Calculated properties

[PET-OMat-S (machine-learned potential)] YAgTeS (Cmm2): polycrystalline transverse sound velocity = 1.715 km/s, θD from the mean sound velocity = 194.7 K
[SevenNet-0 (machine-learned potential)] Ba8LaYO10 (P4): polycrystalline transverse sound velocity = 2.163 km/s, θD from the mean sound velocity = 260.4 K
[PET-OMat-S (machine-learned potential)] rhombohedral PdAg2Co3Sb6 (No. 148): polycrystalline transverse sound velocity = 1.941 km/s, θD from the mean sound velocity = 239.4 K
[PET-OMat-S (machine-learned potential)] monoclinic Rh4CoFe3As8 (No. 8): polycrystalline transverse sound velocity = 2.688 km/s, θD from the mean sound velocity = 365.2 K
[EAM (force field)] tetragonal Ag5CuAu2 (No. 139): polycrystalline transverse sound velocity = 1.744 km/s, θD from the mean sound velocity = 230.7 K
[PET-OMat-S (machine-learned potential)] Mg2Cd4TeSe5 (P1): polycrystalline transverse sound velocity = 1.791 km/s, θD from the mean sound velocity = 192.8 K
[DFT-r2SCAN] triclinic ordered BeSn0.5Si0.5SbAs (No. 1): polycrystalline transverse sound velocity = 3.008 km/s, θD from the mean sound velocity = 346.6 K
[SOGGA11] cubic ordered AlSb0.75P0.25 (No. 215): polycrystalline transverse sound velocity = 2.652 km/s, θD from the mean sound velocity = 294.7 K